First-principles data

r2SCAN meta-GGA gives an O atom (bonded to 3 Ga; 2.78 Å from the defect) at an O vacancy holding one H (charge -1; as H on metal; the missing O was bonded to 3 Ga; nearest metals Ga at 1.9 Å, Ga at 2.4 Å, Ga at 2.5 Å, Ga at 2.7 Å and Zn at 3.4 Å) in amorphous InGaZnO$_{4}$ generated with a cooling rate of 3 K/ps (remark: not checked against measurements; a learned potential made the glass; it may ionize in a larger cell; metals trap two of the electrons, and in HSE06 such forms are almost never as stable as charge +1; without the cell's charged background, about 0.2 eV higher per unit of positive charge; with the core hole its sign may differ) an initial-state O 1s binding-energy shift (relative to its element's mean in the defect-free film) of 0.22 eV and an initial-state O 1s binding-energy shift (relative to the same atom without the defect) of 0.01 eV.